Computed values

transition-state theory on rev-vdW-DF2//r2SCAN+rVV10 run on clean Ru(0001) surface, phenol adsorbed, 1.01 nm² slab cell, gas phase at 10 Pa (remark: this method missed its lab check on desorption) finished: lg θeq for molecular adsorption at 250 °C, with no reactions considered = 0.0
PBEsol on r2SCAN+rVV10 geometries run on TiO2:La,F (rutile, 2 La_Ti + 2 F_O in 8 f.u.), most stable configuration found, cell and ions fully relaxed, P1 symmetry, ideal rutile axes (a ≤ b) (remark: not checked against measurements; the rutile cell is partly reconstructed) finished: average Born effective charge of O along the a axis = -2.44 e, mean Born charge of oxygen in the b direction = -2.59 e, average c-axis Born charge of oxygen = -2.96 e, average Born effective charge of F along the a axis = -1.44 e, mean Born charge of fluorine in the b direction = -1.37 e, average c-axis Born charge of fluorine = -1.82 e
RPBE ΔSCF on r2SCAN+rVV10 geometries run on gaseous pentakis(dimethylamido)niobium (Nb(NMe2)5), N atom (bonded to 2 C and Nb; N-C 1.44 to 1.45 Å, N-Nb 2.03 Å; one of 4 alike), gas phase, single molecule (remark: its lab check passed, but lacked some of these elements) finished: binding energy Eb of the nitrogen 1s level with respect to the vacuum level on a scale anchored to one measured peak = 402.58 eV, ΔEB(N 1s) relative to N bound to 3 H in NH3(g) = -2.94 eV
RPBE//r2SCAN+rVV10 run on 4H-SiC(000-1) with bilayer-height steps and H termination away from the reaction site, reaction PH2* → PH* + H* (decomposition of an adsorbed fragment; the group's H moves to a surface Si atom that is two bonds from its site) at two neighbouring atoms of a step's edge (Si-PH2 and bare Si), in-plane supercell area 2.62 nm² (remark: not checked against measurements) finished: reaction energy (negative = exothermic) = -0.20 eV
rev-vdW-DF2//r2SCAN+rVV10 run on Si(001)-(2×1), bare except at the reaction site, reaction H* + H* → H2(g) (recombinative desorption) at neighbouring atoms of two dimers in one row (Si-H and Ge-H), in-plane supercell area 2.36 nm² (remark: r2SCAN+rVV10 missed its lab check on barriers; the reference surface relaxed to a lower form) finished: Ea = 1.64 eV, backward barrier from the adsorbed products = 0.71 eV
r2SCAN+rVV10 run on wurtzite AlN with 25% Mg and 8.33% W on the cation sublattice, unstressed single-domain crystal, disorder represented by a single Al32Mg12W4N48 quasirandom cell (remark: this method missed its lab check) finished: d33 = 10.8 pm/V, d31 = -3.9 pm/V, d15 = -3.0 pm/V, d33,f of a substrate-clamped film along the c axis = 7.46 pm/V
HSE06 run on O-site Cl in amorphous In-Zn mixed oxide ([In]:[Zn] = 1:3), oxygen site, original nearest neighbors: Zn 2.02 Å, In 2.11 Å, In 2.11 Å, In 2.45 Å (remark: a learned potential made the glass; not checked against measurements; one site in one model) finished: reaction energy ΔE for V_O (charge 0) + ½Cl2 → filled site (charge +1) with EF at the conduction band minimum (negative if favourable) = -1.49 eV, reaction energy ΔE for V_O (charge +2) + ½Cl2 → filled site (charge +1) with EF at the conduction band minimum (negative if favourable) = -0.56 eV
rev-vdW-DF2 run on splitting of Rh(CO)2* into co-products Rh(CO)* and CO* on the (211) face of rhodium finished: stretched Rh-C bond length in the TS geometry (bond breaking) = 2.98 Å, imaginary frequency of the transition state (magnitude, rigid slab) = 61 cm^-1, transition-state net Bader charge of the adsorbate = -0.43 e, ZPE(TS) − ZPE(reactant state) = 0.00 eV
rev-vdW-DF2 run on the reaction SiH4* + F* → SiH3* + HF* on Si-terminated tetragonal MoSi2(112) (remark: this method missed its lab check) finished: reaction barrier referenced to the separately adsorbed reactants = 1.93 eV
PBEsol run on cubic Au (gold) [Fm-3m], Au-site Nb impurity at the 60° dislocation (b = 1/2⟨110⟩), slip vector 1/2⟨110⟩ on (111), line sense along ⟨110⟩, one defect per 8.7 Å of dislocation length finished: dNN(Nb) in the bulk = 2.85 Å, Löwdin atomic charge on Nb (bulk) = -0.12 e
rev-vdW-DF2 run on Me3SiCl/Ir(111) (clean surface), 0.98 intact molecules per nm² (remark: the same calculation in r2SCAN+rVV10 missed its lab check; at best metastable, as a reacted form is lower in r2SCAN+rVV10) finished: adsorption energy E_ads (negative = exothermic) = -0.59 eV
scalar-relativistic r2SCAN run on an isolated pair of neutral Mo and Re atoms, lowest electronic state found, the interaction energy over the bare nuclei's repulsion (remark: not checked against measurements) finished: Coulomb screening function at an internuclear distance of 0.35 Å = 0.0812, Coulomb screening function at an internuclear distance of 0.4 Å = 0.0636, Coulomb screening function at an internuclear distance of 0.45 Å = 0.0500, Coulomb screening function at an internuclear distance of 0.5 Å = 0.0391, Coulomb screening function at an internuclear distance of 0.6 Å = 0.0250, Coulomb screening function at an internuclear distance of 0.7 Å = 0.0166
scalar-relativistic MP2 run on isolated Cl⁰–La⁰ atom pair, b = 0 trajectory on the lowest electronic state found, as a function of relative translational energy (remark: not checked against measurements) finished: classical turning point at 1 eV = 1.848 Å, classical turning point at 3 eV = 1.787 Å, classical turning point at 10 eV = 1.643 Å, classical turning point at 30 eV = 1.431 Å, classical turning point at 100 eV = 1.139 Å, classical turning point at 300 eV = 0.853 Å
CCSD(T)//ωB97X-D3(BJ) run on gas-phase dissociative ionization e⁻ + InH3(NHMe2) → InH2(NHMe2) + H⁺ + 2 e⁻ (remark: not checked against measurements) finished: 0 K thermochemical threshold energy = 16.79 eV
transition-state theory on rev-vdW-DF2//r2SCAN+rVV10 run on clean Cu(111) surface, bis(cyclopentadienyl)ruthenium adsorbed on a full inhibitor layer of 3-hexyne (bound by hexyne → C6H9* + ½ H2; 2.7 per nm²), in-plane cell area 1.48 nm² (remark: not checked against measurements; with estimated vibrations) finished: activation energy of non-dissociative desorption at 250 °C (Arrhenius) = 0.39 eV, lg(k_des/s⁻¹), molecular desorption, T = 150 °C = 11.6, lg(k_des/s⁻¹), molecular desorption, T = 250 °C = 12.5, lg(k_des/s⁻¹), molecular desorption, T = 350 °C = 13.1
r2SCAN-D4/SMD//B3LYP-D4 with 12 explicit outer waters run on aqueous half-reaction [Ce(C2H4O2)(OH)(H2O)7]³⁺ + e⁻ ⇌ [Ce(C2H3O2)(H2O)7]²⁺ + H2O, ligand, in any protonation state: acetate (remark: the method's mean absolute error on like measurements is 0.30 V; Ce's f orbital was held fixed, which can move it by several kJ/mol) finished: standard reduction potential vs. SHE = 1.01 V